Calculated properties

We ran r²SCAN on RuCo<sub>2</sub>Ni<sub>2</sub>Si<sub>10</sub> [R3m] (6 GPa) and found that its unit-cell parameter a is 3.737 Å, its unit-cell edge length c is 47.33 Å, its crystallographic density D<sub>x</sub> is 5.371 g/cc, its average nearest-neighbor distance ⟨d<sub>NN</sub>⟩ is 2.274 Å, its minimum distance from Ru to its nearest neighbors is 2.359 Å and its maximum first-shell bond length around ruthenium is 2.542 Å.